Calculated properties

RPBE//r2SCAN+rVV10 predicts that the reaction Cl(g) → Cl(surface) on silicon (100) surface, initially bare with p(2×2) buckled dimers, with 10.2 × 10¹⁴ Cl atoms/cm² adsorbed (1.18 nm² cell) (remark: r2SCAN+rVV10 missed its lab check on metals; a rebuilt layer, which a real surface needn't reach) has a coverage-averaged reaction energy, 0 → this coverage of -3.17 eV.
PBEsol on r2SCAN geometries predicts that shear displacement of 1/2[1-10] across the (111) slip plane in cubic Cu3Au (No. 221) (between atomic planes 2.22 Å apart, under 3% tensile strain along the plane's normal, counting the work against that constant stress) (remark: not checked against measurements) has an unstable SFE with out-of-plane relaxation only of 415 mJ/m² and a γ-surface energy at the full slip vector, atoms relaxed only perpendicular to the slip plane of 110 mJ/m².
LC-ωPBE gives a Si dangling bond (backed by three O) near the interface of SiO2 on Si0.5Ge0.5(001) strained to Si (3.6 Å into the amorphous SiO2 from interface 2, total charge 0, reaction: Si• + H2 → Si-H + H) (remark: one path at one site in one model; the same calculation in HSE06 missed its lab check) a relative energy of the initial state (zero: separated neutral dangling bond and H2 gas molecule) of 0.04 eV, a saddle-point energy relative to the neutral dangling bond and H2 at infinite separation of 0.56 eV, an E_FS relative to neutral DB + H2(g) of 0.29 eV and a reaction energy at infinite separation of reactants and products of 0.26 eV.
r2SCAN+rVV10 gives the reaction Ru(EtCp)(dmpd) → Ru(EtCp)* + dmpd* (Ru(EtCp)(dmpd) = (2,4-dimethylpentadienyl)(ethylcyclopentadienyl)ruthenium) at a full inhibitor layer of butanal (bound by butanal → C4H7O* + ½ H2; 5.6 per nm²) on clean TiN(100) (1.78 nm² cell) (remark: not checked against measurements; a surface atom is drawn up, over an unknown barrier; from a constrained structure, not a true saddle; the inhibitors move aside, over an unknown barrier) an E_TS relative to the separated reactants of 7.09 eV, an activation barrier from the adsorbed state of 7.66 eV and a transition-state energy difference between the inhibited and uninhibited surfaces (inhibited − uninhibited, each at its best site) of 7.00 eV.
r2SCAN predicts that the O(i)-C(Al) associate in corundum (Al2O3) (charge -3, C1 symmetry, local vibrational mode: the 3rd highest of 3) (remark: its lab check passed, but had no case like this) has a harm. freq. of 1017 cm-1, a harmonic wavenumber ν̃ with the defect's carbon-12 atom replaced by carbon-13 of 1011 cm-1, a harmonic frequency ω with the defect oxygen atom labeled as ¹⁸O instead of ¹⁶O of 998 cm-1 and a harmonic wavenumber after ¹⁶O → ¹⁸O isotopic substitution of one oxygen atom 1.27 Å from the defect's carbon of 994 cm-1.
LAK on r2SCAN geometries predicts that a Ga atom (bonded to 4 O; to 5 O without the defect; 2.57 Å from the defect) at an O vacancy (charge 0; the missing O was bonded to 2 Ga and 2 Zn; nearest metals Ga at 1.2 Å, Zn at 1.8 Å, Zn at 1.9 Å, Ga at 2.6 Å and Ga at 2.9 Å) in amorphous InGaZnO4 with a low mass density of 5.53 g cm⁻³ (remark: such values missed their lab check; a learned potential made the glass) has a C_Q(⁷¹Ga) of 11.2 MHz.
binary-encounter-Bethe (BEB) theory on Hartree-Fock orbitals with an ωB97M-V threshold gives gaseous In(SiMe3)Cl2 (name: dichloro(trimethylsilyl)indium) (remark: not checked against measurements) an electron-impact ionization rate constant (Maxwellian EEDF, T_e = 2 eV) of 4.3e-16 m³/s, an electron-impact ionization rate constant (Maxwellian EEDF, T_e = 3 eV) of 3.9e-15 m³/s, an electron-impact ionization rate constant (Maxwellian EEDF, T_e = 5 eV) of 2.7e-14 m³/s and an electron-impact ionization rate constant (Maxwellian EEDF, T_e = 10 eV) of 1.5e-13 m³/s.
PBE0-D3(BJ) gives the gas-phase reaction Al(Me-amd)(C2H5)2 → Al(Me-amd)(C2H5) + C2H5 (Me-amd: N,N'-dimethylacetamidinate) (remark: not checked against measurements) a molar enthalpy of reaction at 298 K of 316.5 kJ mol⁻¹ and a molar reaction entropy at 298 K, 1 bar of 195 J/(mol K).
optB88-vdW//rev-vdW-DF2 predicts that AlH2(CH2CHCH2)* on Al/Rh-terminated RhAl(110) (remark: the same calculation in rev-vdW-DF2 missed its lab check) has an E_ad (negative = bound) of -3.08 eV and a formation energy, ΔE_form, using solid Al, CH4 gas and H2 gas as references of 0.83 eV.
RPBE predicts that hexagonal Si3N4 (No. 176) (β-Si3N4-type structure, in biaxial tension in (11-20), equal strains in the plane, free along its normal) has an average biaxial true stress at 0.8% equibiaxial strain of 3.59 GPa, an average biaxial true stress at 2% equibiaxial strain of 8.66 GPa, an average biaxial true stress at 4% equibiaxial strain of 16.3 GPa, an average biaxial true stress at 6% equibiaxial strain of 23.0 GPa, an average biaxial true stress at 8% equibiaxial strain of 28.7 GPa and an average biaxial true stress at 10% equibiaxial strain of 33.6 GPa.
a collision-limit estimate on CCSD(T)//PBE0-D3(BJ) with Lindemann falloff predicts that the gas-phase reaction Rh(C2H4)2Cp → Rh(C2H4)2 + Cp (remark: not checked against measurements) has a log k upper limit (base 10, k in s⁻¹) at 300 °C and 100 Pa N2 of -13.6.
r2SCAN predicts that the O(i)-O(C) associate in 4H-SiC (4H polytype, charge 0, C1 but nearly Cs symmetry, local vibrational mode: the 3rd highest of 3, mostly of atoms other than the defect's O and O, in a phonon gap) (remark: its lab check passed, but had no case like this) has a harm. freq. of 649 cm-1 and a harmonic mode frequency ω (¹⁸O/¹⁸O defect instead of ¹⁶O/¹⁶O) of 648 cm-1.
r2SCAN gives an In atom (neighbours O at 2.08, 2.09, 2.21, 2.27, 2.27 and 2.41 Å; nearest metal Ga at 3.09 Å; 4.67 Å from the defect) at an O vacancy (charge +1; the missing O was bonded to 1 In and 2 Ga; nearest metals In at 2.1 Å, Ga at 2.3 Å, Ga at 2.4 Å, In at 3.1 Å and Ga at 3.5 Å) in amorphous In-Ga-O with In:Ga = 1:2 (remark: not checked against measurements; a learned potential made the glass; this method's Ga and In couplings were 30 to 70% too small in two measured radicals; the isotropic part lacks core polarization; this form is never the stable one in HSE06) an isotropic part of the ¹¹⁵In hyperfine tensor of 83.6 MHz, a weakest principal hyperfine coupling to the indium-115 nucleus of 82.2 MHz, an A_mid(¹¹⁵In) (hyperfine principal value of intermediate magnitude) of 82.8 MHz and a largest-magnitude principal value of the ¹¹⁵In hyperfine tensor of 85.6 MHz.
r2SCAN+rVV10 on rescaled r2SCAN geometries predicts that the B(i) defect in cubic Mo (No. 229) (under 1 bar each of B2H6 and H2, if no compound forms) (remark: the same calculation in r2SCAN missed its lab check on heats of solution) has a log₁₀ solubility of B (B/host atomic ratio) at 100 °C of -16.2 and a log₁₀ solubility of B (B/host atomic ratio) at 400 °C of -6.5.
ωB97M(2)//PBE0-D3(BJ) predicts that the gas-phase reaction [ZnCl(SH)]2 → 2 ZnCl(SH) (remark: not checked against measurements) has a ΔH_diss at 298 K of 97.1 kJ mol⁻¹.
PBEsol ΔSCF on r2SCAN+rVV10 geometries gives an F atom (in F6Mo; bonded to Mo; one of 2 alike) of reacted MoF6 (split into F5Mo (on N and Ta) and F (on Ta)) on distorted cubic TaN(100) without adsorbates (coverage 0.65 per nm²) (remark: its lab check passed, but had no case like this; the thin slab distorts; the surface is metastable, as it has a lower form; the slab is probably too thin, so it may be 0.4 eV off; other products may be lower) a F 1s core-electron binding energy (CEBE) from E_F on a scale anchored to one measured line of 683.58 eV.
transition-state theory on HSE06-D3(BJ)//r2SCAN+rVV10 predicts that the reaction O-H* + SiMe3(NHSiMe3) → O-SiMe3* + SiMe3(NH2) (SiMe3(NHSiMe3) = hexamethyldisilazane) on a-HfO2 with a surface OH coverage of 6.7 per nm² (1.19 nm² cell, gas at 10 Pa) (remark: r2SCAN+rVV10 missed its lab check on sticking probabilities; a lower path may exist; one patch of a glass that a learned potential made) has a log10 of the site-normalized net reaction rate in s⁻¹ at 150 °C, with competing channels neglected of -1.9, a log10 of the site-normalized net reaction rate in s⁻¹ at 250 °C, with competing channels neglected of -2.0, a log10 of the site-normalized net reaction rate in s⁻¹ at 350 °C, with competing channels neglected of -2.2 and a log10 of the site-normalized net reaction rate in s⁻¹ at 450 °C, with competing channels neglected of -2.3.
HSE06 on r2SCAN+rVV10 geometries gives Sc/Ta-substituted BaTiO3 in the perovskite structure (1 Ti-site Sc and 1 Ti-site Ta per 8 f.u.) (lowest arrangement found, stress-free, space group Cm) (remark: not checked against measurements) a computed electronic band gap of 3.56 eV.
HSE06 on r2SCAN geometries gives an In atom (with a share of the trapped electrons; neighbours O at 2.13, 2.22 and 2.32 Å; nearest metal In at 2.77 Å; 4.4 Å from the defect) at interstitial H (charge -1; as a hydroxyl; nearest metals In at 2.5 Å, In at 2.7 Å, Ga at 2.8 Å, In at 2.8 Å and In at 2.9 Å) in a-In–Ga–Zn–O with cation ratio In:Ga:Zn = 2:2:1 (remark: such values missed their lab check, which had only other elements; a learned potential made the glass; metals trap two of the electrons, and in HSE06 such forms are almost never as stable as charge +1) a quadrupole coupling constant C_Q of ¹¹⁵In of -342 MHz and a quadrupolar asymmetry parameter η_Q of 0.46.
r2SCAN+rVV10 gives the reaction Sc(HCOO)* + F* + HCOOH(g) → Sc(HCOO)2* + HF(g) at a top Sc atom (originally bonded to 5 F) on ScF3(100) at its fivefold site (1.62 nm² cell) (remark: not checked against measurements; a state may be metastable) a reaction energy of the ligand uptake step of -0.17 eV.
RPBE//rev-vdW-DF2 gives H atom transfer from adsorbed AlHF2 to the Al-terminated Al3Ta(110) surface, leaving AlF2* (remark: this method puts whole depositions too far uphill) a surface reaction energy ΔE, each adsorbate in its own cell of 0.65 eV.
PBEsol gives a single Rh adatom on two layers of pseudomorphic Co on Rh(111) (remark: not checked against measurements; it's partly embedded in the top layer; the added element's arrangement is assumed) a minimum activation energy for surface diffusion by hopping of 0.449 eV and a surface exchange barrier of 0.508 eV.
r2SCAN-D4//ωB97X-D3(BJ) gives the electron-impact fragmentation of CuHF gas into the cation CuH⁺ and the atomic anion F⁻ (remark: not checked against measurements) a thermodynamic threshold (T = 0 K) of 9.69 eV.
ωB97X-D3(BJ) predicts that gaseous CHFBr (name: bromofluoromethyl radical) has a net Hirshfeld spin population at the F site of 0.12 and a net Hirshfeld spin population at the Br site of 0.15.
B2GP-PLYP-D3(BJ)//ωB97X-D3(BJ) gives gaseous VBr2 (name: vanadium dibromide) (remark: not checked against measurements) a VIE of 9.21 eV, an ionization energy (adiabatic) of 8.83 eV, a vertical EA of 1.61 eV, an adiabatic electron affinity (AEA) of 1.75 eV and an anion VDE of 1.94 eV.
B2GP-PLYP-D3(BJ)//ωB97X-D3(BJ) predicts that gaseous FeI2(CO)3 (name: tricarbonyldiiodoiron) (remark: a ground state's spin is unsure) has a singlet energy relative to the triplet (without ZPE) of -0.18 eV and an electronic energy difference E(quintet) − E(triplet) of 0.30 eV.
PBE0-D3(BJ)/SMD//B3LYP-D4 gives Ge–Ge bond rupture on H₂O attack in aqueous medium (germanium represented by the cluster GeH2(GeH3)–GeH3) (3 further explicit waters, in pure water, direct path with no adduct) (remark: this method missed its lab check; no saddle was found, so a constrained structure stands in for it) a free energy of TS1 (forming Ge-O, breaking Ge-Ge) relative to isolated reactants at 25 °C of 172.8 kJ mol⁻¹.
LAK ΔSCF on r2SCAN geometries gives an In atom (neighbours O at 2.07, 2.10, 2.12, 2.26 and 2.36 Å; H at 1.87 Å; nearest metal Ga at 3.04 Å; 1.87 Å from the defect) at interstitial H (charge -1; as H on metal; nearest metals In at 1.9 Å, In at 2.0 Å, In at 2.4 Å, Ga at 2.7 Å and Ga at 3.2 Å) in amorphous In-Ga-O with In:Ga = 2:1 (remark: not checked against measurements; a learned potential made the glass; usually not the lowest form at this charge; without the cell's charged background, about 0.2 eV higher per unit of positive charge) a XPS chemical shift ΔE_b of the In 3d level relative to its mean in the defect-free film of -0.38 eV.
r2SCAN+rVV10 predicts that tetragonal (P42/nmc) ZrO2 with Ca on 3.12% of the cation sites and compensating vacancies on 1.56% of the O sites (clamped to the polar phase's (111) plane at 0% biaxial strain, in its own lowest orientation, one quasi-random Zr31CaO63 cell) has a V/N_cation of 33.76 Å³ and an average in-plane stress (positive = tensile, negative = compressive) of 1.0 GPa.
r2SCAN+rVV10 predicts that the (11-20) 180° domain wall in wurtzite AlN (the armchair inversion boundary, at -1% biaxial strain across the polar axis) has an average bond length of Al in the domain interior of 1.879 Å, a mean Al bond length at the domain wall of 1.872 Å and an average Al bond length at the saddle point of domain-wall motion of 1.867 Å.
r2SCAN+rVV10 predicts that anatase TiO2 co-doped with 1 Al and 1 Sb on Ti sites per 8 formula units (lowest arrangement found, stress-free, space group P-42m) (remark: not checked against measurements) has a Δr_max(O) from the ideal site of 0.06 Å.
scalar-relativistic r2SCAN gives an isolated pair of neutral Co and Ru atoms (lowest electronic state found, spin-unrestricted) a mean-square total spin ⟨S²⟩ at a distance of 0.7 Å of 3.79, a mean-square total spin ⟨S²⟩ at a distance of 0.8 Å of 3.83, a mean-square total spin ⟨S²⟩ at a distance of 0.9 Å of 3.92, a mean-square total spin ⟨S²⟩ at a distance of 1 Å of 0.88, a mean-square total spin ⟨S²⟩ at a distance of 1.1 Å of 0.94 and a mean-square total spin ⟨S²⟩ at a distance of 1.2 Å of 0.94.